r2SCAN meta-GGA predicts that Pd3PtAg (C2/m) has a total magnetic moment per atom of 0.23 Bohr magnetons per atom.